We ran r²SCAN on AlPt₃Hf in No. 12 and found that its electric field gradient Vzz at Hf is 6.44 ×10²¹ V/m² and its Hf quadrupolar coupling constant CQ (absolute value) is 525 MHz. When free holes in half-Heusler SnCoTa in No. 216 is calculated with HSE06 with spin–orbit coupling, the S (900 K, doping 1e+18 cm⁻³) is 872 μV K⁻¹, the S (900 K, doping 1e+19 cm⁻³) is 688 μV K⁻¹, the S (900 K, doping 1e+20 cm⁻³) is 490 μV K⁻¹ and the S (900 K, doping 1e+21 cm⁻³) is 296 μV K⁻¹.